Computed values

| formula | space group | system | functional | result |
|---|---|---|---|---|
| ordered Mg0.125Zn0.875Se | F-43m | W substitutional on Zn (W(Zn)), chemically ordered alloy, 4b site, 4 Se neighbors, mean bond length 2.47 Å | DFT-r2SCAN | Bader charge of the W atom (defect charge +2) 1.37 e; Bader charge of the W atom (defect charge 0) 0.97 e |
| rhombohedral LaAlO3 | R-3c | W substitutional on La (W(La)) | DFT-r2SCAN | Bader charge of the W atom (defect charge +3) 3.05 e; Bader charge of the W atom (defect charge +1) 2.32 e; Bader charge of the W atom (defect charge 0) 1.92 e |